{"formula": "gaseous Ga(OSiH3)⁻", "case": "doublet, anion of: (siloxo)gallium", "xc": "ωB97X-D3(BJ)", "remark": "more diffuse functions might bind the anion more; the ion is at best metastable", "q_Hirshfeld(Ga) [e]": -0.40, "Hirshfeld charge on the siloxo ligand [e]": -0.59, "Hirshfeld spin on Ga": 0.88, "Hirshfeld spin population on the siloxo ligand": 0.12}
{"formula": "gaseous Ni(OMe)⁻", "case": "triplet, anion of: methoxonickel", "xc": "ωB97X-D3(BJ)", "remark": "a ground state's spin is unsure", "q_Hirshfeld(Ni) [e]": -0.48, "Hirshfeld partial charge on the methoxido ligand [e]": -0.52, "Hirshfeld spin on Ni": 1.89, "Hirshfeld spin population on the methoxy ligand": 0.11}
{"formula": "cleavage of fluorine from surface-bound SiF2I2, with SiFI2 and F both staying adsorbed, on CoSi2(111) terminated by silicon", "xc": "harmonic transition-state theory on optB88-vdW//rev-vdW-DF2", "remark": "the same calculation in rev-vdW-DF2 missed its lab check on barriers; the path may rise further; only an estimate, as no saddle converged", "decadic logarithm of the forward rate coefficient in s⁻¹ at 200 °C": 1.7, "decadic logarithm of the forward rate coefficient in s⁻¹ at 300 °C": 3.6, "decadic logarithm of the forward rate coefficient in s⁻¹ at 400 °C": 4.9, "log10 of the backward rate constant in site⁻¹ s⁻¹ at 300 °C and unit coverages": -1.3, "log10 of the reaction probability per incident gas molecule at 300 °C": -8.7}
{"formula": "InGaZnO4 (amorphous, bare surface)", "case": "reaction H2O → OH* + H* (dissociative adsorption), 1.16 nm² cell", "xc": "RPBE//r2SCAN+rVV10", "remark": "not checked against measurements; one patch of a glass that a learned potential made", "reactant adsorption energy (negative if bound) [eV]": -0.87, "relative energy of the product (non-interacting reactants taken as zero) [eV]": -0.89, "reaction energy (from the separated reactants to the product, at the best site found) [eV]": -1.07}
{"formula": "HfO2:Sc (Pca2₁, 6.25% cation-site substitution, 1.56% of O sites vacant for charge balance)", "case": "(111) film at +3% biaxial strain, one quasi-random Hf30Sc2O63 cell, single domain, axis 1 the long one and 3 along the polarization as counted from fluorite", "xc": "LDA", "remark": "not checked against measurements; functionals disagree widely", "effective d33 of a film clamped by its substrate, along the film normal [pm/V]": 2.46}
{"formula": "amorphous oxide with a metal composition of In:Ga:Zn = 2:1:2", "case": "In atom (bonded to 5 O; to 6 O without the defect; 3.13 Å from the defect) at an O vacancy (charge +2; the missing O was bonded to 2 Ga and 1 Zn; nearest metals Zn at 2.1 Å, Ga at 2.3 Å, Ga at 2.8 Å, Zn at 3.1 Å and In at 3.1 Å)", "xc": "r2SCAN", "remark": "such values missed their lab check, which had only other elements; a learned potential made the glass", "¹¹⁵In C_Q [MHz]": -263, "asymmetry η_Q of the quadrupole coupling tensor": 0.09}
{"formula": "a-Al2O3 with an OH site density of 7.2 sites/nm²", "case": "reaction O-H* + Zr(NMe2)4 → O-Zr(NMe2)3* + HNMe2 (Zr(NMe2)4 = tetrakis(dimethylamido)zirconium), 1.11 nm² cell, gas at 10 Pa", "xc": "transition-state theory on optB88-vdW//r2SCAN+rVV10", "remark": "r2SCAN+rVV10 missed its lab check on sticking probabilities; crowded by its periodic images; includes a surface proton's move; one patch of a glass that a learned potential made; the slab has a lower form", "Arrhenius E_a of the reaction from the adsorbed state at 250 °C [eV]": 0.12, "log10 of the forward rate constant from the adsorbed state (s⁻¹) at 250 °C": 10.6}
{"formula": "Fe on the Al site at the 180° domain boundary on the (21-30) plane in wurtzite AlN", "case": "an IDB* with a kink every 2½ cells, whose step moves those kinks, charge 0, one defect per 82 Å² of wall", "xc": "r2SCAN on r2SCAN+rVV10 geometries", "remark": "not checked against measurements", "trapping energy of the defect at the domain wall, positive if attractive [eV]": 0.018, "unsigned energy difference of the defect between the two domains [eV]": 0.000}
{"formula": "reaction NiCp(NO)(g) + SiH2Cl2(g) → NiSi(s) + 2/3 CpH(g) + 1/3 C2H2(g) + CO(g) + 1/6 H2(g) + 1/2 N2(g) + 2 HCl(g)", "xc": "rev-vdW-DF2", "remark": "this method missed its lab check, putting depositions too far uphill", "ΔE_rxn (electronic) [eV]": 0.29, "Gibbs free energy of reaction at 200 °C and 1 bar partial pressure of each gas [eV]": -1.70, "Gibbs free energy of reaction at 300 °C and 1 bar partial pressure of each gas [eV]": -2.07, "Gibbs free energy of reaction at 400 °C and 1 bar partial pressure of each gas [eV]": -2.45}
{"formula": "the gas-phase reaction Rh(iPr-amd)(C2H4)2 → Rh(iPr-amd)(C2H4) + C2H4", "case": "iPr-amd: N,N'-diisopropylacetamidinato", "xc": "r2SCAN-D4//PBE0-D3(BJ)", "remark": "not checked against measurements", "bond dissociation enthalpy, ΔH_298 [kJ mol⁻¹]": 163.2}
{"formula": "Si32P4O74 model of phosphosilicate glass with one phosphorus atom per eight silicon atoms", "case": "one NH3 molecule, at one cell's lowest site, centred 2.22 Å from the nearest atom of the undisturbed glass, closest contact H to O 1.91 Å, at rest", "xc": "r2SCAN+rVV10", "remark": "the glass is a bond-switching model", "7th highest harmonic frequency of the guest (host atoms fixed) [cm⁻¹]": 890, "8th highest harmonic frequency of the guest (host atoms fixed) [cm⁻¹]": 810, "9th highest harmonic frequency of the guest (host atoms fixed) [cm⁻¹]": 450, "10th highest harmonic frequency of the guest (host atoms fixed) [cm⁻¹]": 370, "11th highest harmonic frequency of the guest (host atoms fixed) [cm⁻¹]": 340, "12th highest harmonic frequency of the guest (host atoms fixed) [cm⁻¹]": 270}
{"formula": "one Pd atom on free-standing pristine monolayer 1T-ZrS2", "case": "where it lands, in a periodic sheet of 48 atoms", "xc": "r2SCAN+rVV10", "HOMO energy referenced to vacuum at the atom-bearing face [eV]": -6.35, "E_LUMO − E_vac (atom side) [eV]": -5.09}
{"formula": "the reaction B2* → 2 B* on Ru(10-15)", "xc": "r2SCAN+rVV10//rev-vdW-DF2", "remark": "the same calculation in rev-vdW-DF2 missed its lab check", "barrier height from the adsorbed reactant to the transition state [eV]": 0.63}
{"formula": "carbon", "sg": "Fd-3m, no. 227", "case": "substitutional lead impurity (PbC)", "xc": "r2SCAN", "Bader charge on Pb for defect charge state q = +1 [e]": 1.40, "Bader charge on Pb for defect charge state q = 0 [e]": 1.36}
{"formula": "chlorine-passivated Si(100)-2×1 surface with a single Cl on every dimer atom", "case": "F atom (in CF2; bonded to C; one of 2 alike) of reacted CF2 (inserted into a surface Si-Si bond), coverage 0.85 per nm²", "xc": "r2SCAN+rVV10", "remark": "other products may be lower", "F–C bond length [Å]": 1.39, "height relative to the topmost heavy atom of the surface before adsorption [Å]": -0.1}
{"formula": "hydroxylated α-cristobalite SiO2(101) (single silanols, 4.9 OH/nm²)", "case": "C atom (in a molecule with no bond to the surface; bonded to 2 H and 2 C) of intact adsorbed EtCOOH, coverage 0.61 per nm²", "xc": "PBEsol ΔSCF on r2SCAN+rVV10 geometries", "remark": "its lab check passed, but had no case like this", "C 1s core-level binding energy (CLBE, from the surface's pre-adsorption vacuum level, aligned to one measured peak) [eV]": 291.10}